rev-vdW-DF2 predicts that the reaction Ru(C2H5)Cp(CO)2* → RuCp(CO)2* + C2H5* on Ru(10-15) (remark: this method puts whole depositions too far uphill) has a reaction energy (each species adsorbed separately) of -1.79 eV.